DFT results

- amorphous SiO$_2$ with a surface OH concentration of 4.1 × 10¹⁴ cm⁻², etch step (*O)2Si(OH)2 + H2O(g) + H2O(g) → (*O)Si(OH)3 + *OH + H2O(g) (H2O breaking the Si-O back bond, with a second H2O as the proton's relay), 1.45 nm² cell, Si site starting with 1.60, 1.63, 1.64 and 1.64 Å bonds to O: r2SCAN+rVV10 (remark: not checked against measurements; one patch of a glass that a learned potential made; one site of one small amorphous model; the surface is metastable, as it has a lower form) ΔE$_{rxn}$ (separated reactants → separated products) -0.20 eV, energy of reaction at the most favorable site found, from isolated reactants to desorbed products -0.47 eV, reaction energy with products still adsorbed, relative to the separated reactants -0.96 eV
- SiIN(CH$_3$)$_2$_ads → SiN(CH$_3$)$_2$_ads + I_ads on silicon-terminated Mo$_5$Si$_3$(110): rev-vdW-DF2 (remark: not checked against measurements) reaction energy relative to isolated adsorbed species, without coadsorbate interactions -0.83 eV
- the reaction SiH2OC(CH3)(CHC(CH3)(O))* → SiHOC(CH3)(CHC(CH3)(O))* + H* on Ir(100): r2SCAN+rVV10//rev-vdW-DF2 (remark: not checked against measurements) reaction energy relative to isolated adsorbed species, without coadsorbate interactions -1.29 eV
- reaction Si3H8* → SiH3SiH2* + SiH3* on Si-terminated tetragonal MoSi2(112) precovered with 3.6 (Cp) per nm², 1.65 nm² surface supercell: optB88-vdW//rev-vdW-DF2 (remark: not checked against measurements; the layer rearranges into a higher form than its reference, and a lower one may exist; the search may have missed a lower arrangement of the layer) reaction energy relative to isolated adsorbed species, without coadsorbate interactions 0.25 eV